DFT results

| formula | case | theory | remark | log10 of the association constant at 25 °C |
|---|---|---|---|---|
| Cu(H2O)4+ + C6H15NO3 = Cu(C6H15NO3)(H2O)+ + 3 H2O (in water) | ligand, in any protonation state: triethanolamine | DLPNO-CCSD(T)/CBS//B3LYP-D4 plus ωB97M-V/SMD solvation with no outer waters | the same calculation in ωB97M-V/SMD missed its lab check; the method's mean absolute error on like measurements is 9.5 log units | 9.1 |